Computed values

Crystal & Symmetry & Method & Remark & Formation energy [eV/atom] \\
\hline
tetragonal CuRh₈ & #139 & LDA & doubtful: it includes the strain energy of another functional's geometry & 0.08 \\
monoclinic Ga₄YLaCa₂Si₄ & #12 & MACE-MPA-0 (machine-learned potential) & - & -0.55 \\